Calculated properties

Compound & Space group & System & Functional & Remark & Result \\
\hline
Au₅Zn₂Al₂(001) slab & C2/m & t_film = 20.7 Å & DFT (PBEsol) & - & density of states within about 0.2 eV of the Fermi level 0.253 states/eV per atom \\
CaMgS₂O₈ & P3̄m1 & Cu-on-Mg substitution, on 1 of 6 sublattice sites & r²SCAN+rVV10 & - & net spin moment of the cell 1 μB; largest spin moment on one atom 0.744 μB \\
Al₆P₃AsSb₂ & P3m1 & - & DFT (r2SCAN) & - & calculated widest gap near the Fermi level 0.520 eV; calculated gap between filled and empty levels 0.520 eV \\
Sr₃In₄Ga₂(010) slab & C2/m & t_film = 9.7 Å & hybrid DFT (HSE06) & - & density of states within about 0.2 eV of the Fermi level 0.525 states/eV per atom \\
HfCoNi₄ & F4̄3m & neutral He interstitial, 24-atom supercell & DFT (PBEsol) & - & largest shift of a host atom 0.459 Å \\
Ca₂Rh & I4/mcm & neutral Rh vacancy defect, 24-atom supercell & DFT (r2SCAN) & - & mean outward shift of the defect site's first shell of neighbours 0.099 Å; largest shift of a host atom 0.126 Å \\
scandium aluminate perovskite & - & Br-on-O substitution (site 1 of 2), on 1 of 24 sublattice sites & r²SCAN+D3(BJ)-ATM & - & net spin moment of the cell 1 μB \\
La₂NiSb(010) slab & Pnma & t_film = 9.0 Å & DFT (r2SCAN) & - & surface energy 1.08 J/m2 \\
TaIr₂Cu & P4/mmm & Mo-on-Ta substitution, on 1 of 8 sublattice sites & optPBE-vdW & - & density of states within about 0.4 eV of the Fermi level 0.432 states/eV per atom \\
Ti₂Ni₂Ga & P4/mbm & neutral Ga on the Ti site, 30-atom simulation cell, with respect to the elemental phases & rMS-RPBEl & doubtful: it includes the strain energy of another functional's geometry & formation energy 0.75 eV \\
Zr2Ir2NiCuAl2 & P-4m2 & neutral Ir-on-Al antisite, 32-atom cell, from the pure elements & DFT (r2SCAN) & - & formation energy 1.50 eV \\
CaCo₂Ga₃ & Cmcm & Ge-on-Ga substitution (9-fold site), on 1 of 12 sublattice sites & SevenNet-0 (machine-learned potential) & - & substitution energy -0.07 eV \\
Hf₅Ru₄Co(110) slab & P4/mmm & t_film = 4.5 Å & DFT (PBEsol) & - & surface energy 2.24 J/m2 \\
K₃HWOS₄ & Pmn2₁ & - & hybrid DFT (HSE06) & - & calculated widest gap near the Fermi level 3.382 eV; calculated gap between filled and empty levels 3.382 eV \\
Hf5ZrRu6 & Cmmm & neutral Zr-on-Hf antisite (site 3 of 3), 36-atom cell & hybrid DFT (HSE06) & - & density of states within about 0.4 eV of the Fermi level 0.155 states/eV per atom \\
Ti₂Nb₃N₅(001) slab & C2/m & t_film = 9.7 Å & hybrid DFT (HSE06) & - & calculated band gap 0.00 eV \\
ScBiSe(110) slab & P4/nmm & t_film = 5.4 Å & DFT (LDA) & doubtful: it includes the strain energy of another functional's geometry & surface energy 0.58 J/m2 \\
TaNb₅V₂C₄ & Pm & neutral vanadium vacancy defect (site 1 of 2), 24-atom simulation cell, with respect to the elemental phases & MACE-MPA-0 (machine-learned potential) & - & formation energy 3.85 eV \\
Bi₂S₂Se & Immm & - & DFT (PBEsol) & doubtful & mean electronic relative permittivity 17.61; long-wavelength refractive index (mean over directions) 4.197 \\
SbAs₂Se₆(010) slab & C2/c & t_film = 10.4 Å & DFT (PBEsol) & - & calculated band gap 0.00 eV \\
famatinite-type Cu₃AsSe₄ & - & Ag-on-Cu substitution (site 2 of 2), on 1 of 12 sublattice sites & DFT (PBEsol) & - & density of states within about 0.4 eV of the Fermi level 0.407 states/eV per atom \\
Ti₃Ru(110) slab & P4/mmm & t_film = 8.6 Å & HSE03 & - & calculated band gap 0.00 eV \\
Zr3RuRh2 & P-3m1 & (10-10) surface, 11.9 Å film & rMS-RPBEl & - & density of states within about 0.2 eV of the Fermi level 0.780 states/eV per atom \\
Bi₂Sb₂Se₃Te₃ & C2/m & neutral F interstitial, 30-atom simulation cell, with respect to the elemental phases & rVV10 & doubtful & formation energy -1.99 eV \\